Calculated properties

Task: estimate the r2SCAN+rVV10 result for FeRhPdZn in No. 216.
Answer: magnetic moment 1.04 μB/atom

Q: What does r2SCAN+rVV10 give for SrGaP in No. 62?
A: The formation energy is -0.96 eV/atom.

Task: estimate the DFT (LDA) result for a free-standing 2D crystal of MoReSe₄ in No. 59 (1L).
Answer: density of states within about 0.2 eV of the Fermi level 0.480 states/eV per atom

Q: What does DFT (PBEsol) give for a neutral H interstitial in CaCr₂Se₄ in No. 10 (28-atom simulation cell) (remark: doubtful: the moment doesn't fit the electron count, so bands are partly filled on this k-mesh)?
A: The net spin moment of the cell is 23.93 μB and the largest spin moment on one atom is 2.923 μB.